DFT results

InP(110) surface, 12.6-Å-thick slab
functional: PBEsol+D3(BJ)
remark: doubtful: it includes the strain energy of another functional's geometry
surface energy per unit area: 0.91 J/m2
experiment: surface energy = 0.86 J/m² ((110) face, fracture surface energy)